Calculations on an O atom (bonded to 2 In and 2 Ga at 1.90 to 2.45 Å) in amorphous indium-gallium oxide (2:1 In:Ga) (defect-free, quenched sample 6) with r2SCAN with semicore states (remark: such values missed their lab check; a learned potential made the glass; the sign means little, as η is near 1) yield a quadrupole coupling C_Q of ¹⁷O of -2.45 MHz.
With HSE06 on r2SCAN geometries, we obtain for an O atom (bonded to 3 Ga; 3.13 Å from the defect) at an O vacancy holding one H (charge -1; as H on metal; the missing O was bonded to 2 Ga and 1 Zn; nearest metals Ga at 1.3 Å, Ga at 1.7 Å, Zn at 2.1 Å, Ga at 3.0 Å and Ga at 3.5 Å) in amorphous In-Ga-Zn oxide (In:Ga:Zn = 1:4:1) (remark: such values missed their lab check; a learned potential made the glass; metals trap two of the electrons, and in HSE06 such forms are almost never as stable as charge +1) a quadrupole coupling C_Q of ¹⁷O of 5.70 MHz.
Calculations on an O atom (bonded to 1 In and 3 Zn at 1.92 to 2.18 Å) in amorphous In-Zn oxide (In:Zn = 2:1) (defect-free, quenched sample 4) with r2SCAN with semicore states (remark: such values missed their lab check; a learned potential made the glass; the sign means little, as η is near 1) yield a quadrupole coupling C_Q of ¹⁷O of -2.39 MHz.
With LAK on r2SCAN geometries, we obtain for an O atom (bonded to 3 Ga; 2.89 Å from the defect) at an O vacancy holding two H (charge 0; as two H on metals; the missing O was bonded to 3 Ga; nearest metals Ga at 1.6 Å, Ga at 2.0 Å, Ga at 2.1 Å, Ga at 3.0 Å and Ga at 3.6 Å) in a-Ga₂O₃ (remark: such values missed their lab check; a learned potential made the glass) a quadrupole coupling C_Q of ¹⁷O of 4.38 MHz.
Calculations on an O atom (bonded to 1 In and 2 Ga at 1.82 to 2.30 Å) in amorphous In-Ga-Zn-O (In:Ga:Zn = 3:1:1) (defect-free, quenched sample 6) with r2SCAN with semicore states (remark: such values missed their lab check; a learned potential made the glass) yield a quadrupole coupling C_Q of ¹⁷O of 5.23 MHz.
With r2SCAN with semicore states, we obtain for an O atom (bonded to 3 In at 2.06 to 2.12 Å) in amorphous indium-gallium oxide (1:1 In:Ga) (defect-free, quenched sample 5) (remark: such values missed their lab check; a learned potential made the glass) a quadrupole coupling C_Q of ¹⁷O of 5.49 MHz.
With LAK on r2SCAN geometries, we obtain for an O atom (bonded to 3 Ga at 1.84 to 1.98 Å) in amorphous In-Ga-Zn-O (In:Ga:Zn = 2:3:1) (defect-free, quenched sample 5) (remark: such values missed their lab check; a learned potential made the glass) a quadrupole coupling C_Q of ¹⁷O of 5.54 MHz.
With r2SCAN with semicore states, we obtain for an O atom (bonded to 1 In, 1 Ga and 1 Zn at 1.85 to 2.13 Å) in amorphous In-Ga-Zn oxide (In:Ga:Zn = 1:3:6) (defect-free, quenched sample 7) (remark: such values missed their lab check; a learned potential made the glass) a quadrupole coupling C_Q of ¹⁷O of 3.37 MHz.
Calculations on an O atom (bonded to 3 In at 2.09 to 2.17 Å) in amorphous indium-zinc oxide (1:1 In:Zn) (defect-free, quenched sample 5) with r2SCAN with semicore states (remark: such values missed their lab check; a learned potential made the glass) yield a quadrupole coupling C_Q of ¹⁷O of -3.67 MHz.
Calculations on an O atom (bonded to 2 Ga and 1 Zn at 1.81 to 1.97 Å) in amorphous gallium-zinc oxide (5:1 Ga:Zn) (defect-free, quenched sample 8) with r2SCAN with semicore states (remark: such values missed their lab check; a learned potential made the glass) yield a quadrupole coupling C_Q of ¹⁷O of 5.63 MHz.
Calculations on an O atom (bonded to 3 Ga; 3.84 Å from the defect) at an O vacancy holding two H (charge +2; as one H on metal and a hydroxyl; the missing O was bonded to 2 Ga; nearest metals Ga at 1.8 Å, Ga at 2.0 Å, Ga at 2.7 Å, In at 3.3 Å and In at 3.5 Å) in amorphous In-Ga oxide (In:Ga = 1:2) with LAK on r2SCAN geometries (remark: such values missed their lab check; a learned potential made the glass) yield a quadrupole coupling C_Q of ¹⁷O of 4.53 MHz.
With HSE06 on r2SCAN geometries, we obtain for an O atom (bonded to 2 Ga and 1 Zn; 3.62 Å from the defect) at an O vacancy with one H 3.7 Å away (charge -1; as H on metal; the missing O was bonded to 2 Ga and 1 Zn; the metals nearest to the vacant site are Zn at 1.4 Å, In at 1.9 Å, Zn at 2.3 Å, Ga at 3.0 Å and Zn at 3.3 Å) in amorphous In-Ga-Zn oxide (In:Ga:Zn = 1:1:2) (remark: such values missed their lab check; a learned potential made the glass; metals trap two of the electrons, and in HSE06 such forms are almost never as stable as charge +1) a quadrupole coupling C_Q of ¹⁷O of 5.24 MHz.